crystal	symmetry	theory	remark	highest-frequency Γ mode without LO–TO splitting [cm⁻¹]
HfTiS2Se2	C2	GGA-PBEsol	without LO-TO splitting	407